Calculated properties

At the optPBE-vdW level, CaAuAs (P-6m2) shows a DOS within ~0.2 eV of EF of 0.267 states/eV per atom, a mean Fermi velocity ⟨vF⟩ of 3.982 10⁵ m/s, an isotropic shear modulus μ (Hill approximation) of 22.34 GPa, a VRH Young's modulus of 59.65 GPa, an elastic stiffness constant C11 of 127.6 GPa and an elastic stiffness constant C12 of 83.79 GPa.
According to OFR2, trigonal Al3AsSb2 (P-3m1, trigonal) has an E_f of -0.1 eV atom⁻¹.